Simulation summary

1. (112̄0)-oriented 180° domain wall in InN with the wurtzite structure, armchair inversion domain wall, biaxial strain of +2% normal to the polar axis: r2SCAN+rVV10 (remark: one structure has almost no gap) l_av(In), domain interior 2.176 Å, average bond length of In at the domain wall 2.174 Å, average bond distance around In in the transition state of domain-wall migration 2.191 Å